DFT results

Task: estimate the r²SCAN result for trigonal VW3CN3 in No. 156.
Answer: DOS within ~0.2 eV of EF 0.431 states/eV per atom

Q: What does rMS-RPBEl give for monoclinic Mg2La8In (110) in No. 12 (slab thickness = 10.4 Å)?
A: The DOS within ~0.2 eV of EF is 1.387 states/eV per atom.

Q: What does N12 give for cubic Sc2ZnGa (110) in No. 225 (slab thickness = 4.7 Å) (remark: doubtful)?
A: The DOS within ~0.2 eV of EF is 1.225 states/eV per atom.

Task: estimate the r²SCAN result for the (110) surface of Cr3C2 in Cmcm (8.0 Å film).
Answer: DOS within ~0.2 eV of EF 0.888 states/eV per atom